Calculated properties

RbNaSe (#129) | r2SCAN+rVV10 | volume: 30.4 Å³/atom
WSeS (tungsten sulfoselenide) (#164) | r2SCAN+rVV10 | volume: 19.4 Å³/atom